Calculations on tetragonal MnFePd2 (No. 123) with DFT (r2SCAN) yield a density of 9.40 g/cm³, an energy above competing phases of 88 meV/atom, a cohesive energy of 4.28 eV/atom and a states at Fermi level of 0.76 per eV per atom.